compound, symmetry, case, measured, theory, result
ZrHf4C4N, Imm2, -, -, DFT-r2SCAN, ρ 11.62 g/cm³; mean nearest-neighbour distance 2.287 Å; lattice parameter a 3.274 Å; b lattice parameter 4.620 Å; length of lattice vector c 16.38 Å; mean nearest-neighbour (NN) distance of nitrogen for a coordination number of 6 2.324 Å
palladium silicide PdSi, P4/nmm, "(001) facet, 5.0 Å film", "bulk PdSi (B31, Pnma): band gap 0 eV (a metal, no gap)", DFT-PBEsol, computed band gap 0.00 eV